Simulation summary

r2SCAN+rVV10 + transition-state theory with a kT/h prefactor run on a regular Si-N bond near the interface of nitrided SiO2 on Si(110), 0.2 Å into the amorphous SiO2 from interface 1, total charge 0, reaction: Si-N + H2 → Si-H + H-N (remark: one path at one site in one model; may include a change elsewhere in the stack; not checked against measurements) finished: log10 k_f (k_f in s⁻¹, ZPE-corrected) at 125 °C = 0.2, log10 k_f (k_f in s⁻¹, ZPE-corrected) at 400 °C = 5.6, log10 of the ZPE-corrected reverse rate constant in s⁻¹ at 125 °C = -8.5, log10 of the ZPE-corrected reverse rate constant in s⁻¹ at 400 °C = 0.5
HSE06 + transition-state theory with a kT/h prefactor run on SiO2 on Si0.75Ge0.25(001) strained to the silicon lattice, Si dangling bond (backed by two Si and one Ge, a model of the Pb1 centre) near the interface, 1.0 Å into the Si0.75Ge0.25 from interface 1, total charge 0, reaction: Si-Cl + H2O → Si-OH + HCl (remark: one path at one site in one model; not checked against measurements) finished: log10 k_f (k_f in s⁻¹, ZPE-corrected) at 125 °C = -2.8, log10 k_f (k_f in s⁻¹, ZPE-corrected) at 400 °C = 3.8, log10 of the ZPE-corrected reverse rate constant in s⁻¹ at 125 °C = 3.1, log10 of the ZPE-corrected reverse rate constant in s⁻¹ at 400 °C = 7.3
HSE06 + transition-state theory with a kT/h prefactor run on oxygen vacancy (V_O) close to the interface of arsenic-terminated GaAs(001) with Al2O3, 2.5 Å into the amorphous Al2O3 from interface 1, the upper As-terminated (001) face of GaAs against Al2O3, total charge +1, reaction: H in the O vacancy → the vacancy + H on a nearby anion (remark: one path at one site in one model; not checked against measurements) finished: log10 k_f (k_f in s⁻¹, ZPE-corrected) at 125 °C = -13.1, log10 k_f (k_f in s⁻¹, ZPE-corrected) at 400 °C = -2.2
HISS + transition-state theory with a kT/h prefactor run on threefold-coordinated N with a dangling bond (bonded to two Al and one Ga) near SiO2/Al0.25Ga0.75N interfaces on polar Al0.25Ga0.75N faces, 0.8 Å into the Al0.25Ga0.75N from interface 2, the N face, (000-1), of Al0.25Ga0.75N against SiO2, total charge 0, reaction: N-H → bare N + H on a nearby anion (remark: one path at one site in one model; not checked against measurements) finished: log10 k_f (k_f in s⁻¹, ZPE-corrected) at 125 °C = -2.3, log10 k_f (k_f in s⁻¹, ZPE-corrected) at 400 °C = 4.1
HISS + transition-state theory with a kT/h prefactor run on •Si≡Si3 defect near the HfSiO4/Si(001) interface, 0.6 Å into the Si from interface 1, the upper (001) face of Si against HfSiO4, total charge 0, reaction: among the atoms of Si• + HCl, a step that breaks Cl-H and forms Si-H (remark: one path at one site in one model; a more direct path may be much lower; not checked against measurements) finished: log10 k_f (k_f in s⁻¹, ZPE-corrected) at 125 °C = 11.0, log10 k_f (k_f in s⁻¹, ZPE-corrected) at 400 °C = 12.0
r2SCAN+rVV10 + transition-state theory with a kT/h prefactor run on Si_3≡C• defect near the interface of SiO2 on the polar faces of 4H-SiC, 0.8 Å into the 4H-SiC from interface 2, the C face, (000-1), of 4H-SiC against SiO2, total charge 0, reaction: C• + H2S → C-SH + H (remark: one path at one site in one model; the bonds that change differ from those named; not checked against measurements) finished: log10 k_f (k_f in s⁻¹, ZPE-corrected) at 125 °C = -13.1, log10 k_f (k_f in s⁻¹, ZPE-corrected) at 400 °C = -2.2
r2SCAN + transition-state theory with a kT/h prefactor run on V_O near the amorphous-Al2O3/ZnO(11-20) interface, 3.8 Å into the ZnO from interface 1, total charge +2, reaction: H in the O vacancy + H on a nearby anion → the vacancy + H2 (remark: one path at one site in one model; not checked against measurements) finished: log10 k_f (k_f in s⁻¹, ZPE-corrected) at 125 °C = -11.9, log10 k_f (k_f in s⁻¹, ZPE-corrected) at 400 °C = -1.5, log10 of the ZPE-corrected reverse rate constant in s⁻¹ at 125 °C = 6.4, log10 of the ZPE-corrected reverse rate constant in s⁻¹ at 400 °C = 9.3
HISS + transition-state theory with a kT/h prefactor run on near-interface Ge dangling bond with three O back-bonds at GeO2/Ge(001), 3.7 Å into the amorphous GeO2 from interface 2, total charge 0, reaction: Ge-H + HCl → Ge-Cl + H2 (remark: one path at one site in one model; the reactants have a lower arrangement; not checked against measurements) finished: log10 k_f (k_f in s⁻¹, ZPE-corrected) at 125 °C = -20.0, log10 k_f (k_f in s⁻¹, ZPE-corrected) at 400 °C = -6.3
HISS + transition-state theory with a kT/h prefactor run on ordinary O atom close to the interface between amorphous Al2O3 and the underlying SnO(001), 6.1 Å into the amorphous Al2O3 from interface 2, total charge +1, reaction: O-H → H on another O, sought towards the channel's middle (remark: one path at one site in one model; not checked against measurements) finished: log10 k_f (k_f in s⁻¹, ZPE-corrected) at 125 °C = 10.8, log10 k_f (k_f in s⁻¹, ZPE-corrected) at 400 °C = 11.9, log10 of the ZPE-corrected reverse rate constant in s⁻¹ at 125 °C = 0.9, log10 of the ZPE-corrected reverse rate constant in s⁻¹ at 400 °C = 6.0
HISS + transition-state theory with a kT/h prefactor run on SiO2 on Si0.5Ge0.5(001) strained to the silicon lattice, Si dangling bond (backed by two Si and one Ge, a model of the Pb1 centre) near the interface, 1.0 Å into the Si0.5Ge0.5 from interface 1, total charge -1, reaction: Si-H + H in a bond of the channel → bare Si + H2 (remark: one path at one site in one model; the bonds that change differ from those named; the same calculation in HSE06 missed its lab check) finished: log10 k_f (k_f in s⁻¹, ZPE-corrected) at 125 °C = -3.8, log10 k_f (k_f in s⁻¹, ZPE-corrected) at 400 °C = 3.3
HISS + transition-state theory with a kT/h prefactor run on a Si dangling bond (backed by two Si and one O) near the interface of Al2O3 on Si(001), 0.6 Å into the Si from interface 1, the upper (001) face of Si against Al2O3, total charge 0, reaction: among the atoms of Si-H + HCl, a step that breaks Si-H and O-H and forms Si-Cl, Al-O and H-H (remark: one path at one site in one model; a more direct path may be much lower; not checked against measurements) finished: log10 k_f (k_f in s⁻¹, ZPE-corrected) at 125 °C = -3.3, log10 k_f (k_f in s⁻¹, ZPE-corrected) at 400 °C = 3.5